First-principles data

compound; system; functional; remark; ¹⁷O C_Q [MHz]
amorphous In-Ga-Zn oxide (In:Ga:Zn = 3:2:1); "O atom (bonded to 1 In, 2 Ga and 1 Zn; 2.46 Å from the defect) at an O vacancy holding one H (charge -1; as H on metal; the missing O was bonded to 2 In, 1 Ga and 1 Zn; nearest metals Zn at 1.8 Å, Ga at 2.0 Å, In at 2.2 Å, In at 2.6 Å and In at 3.3 Å)"; LAK on r2SCAN geometries; "such values missed their lab check; a learned potential made the glass; it may ionize in a larger cell; metals trap two of the electrons, and in HSE06 such forms are almost never as stable as charge +1; includes a lasting rearrangement of the glass"; 3.04